Formula; Case; Functional; Conduction-band effective mass [m_0]
3R-MoS₂; 2D slab, 4-layer slab; LDA; 0.70